DFT results

Task: estimate the RPBE result for diffusion of the pair of substitutional Si and a vacancy on Ti sites along the Σ3 (111)[1-10] symmetric tilt grain boundary in rock-salt TiN (remark: not checked against measurements).
Answer: segregation energy from the same defect in bulk TiN (negative if bound) 0.11 eV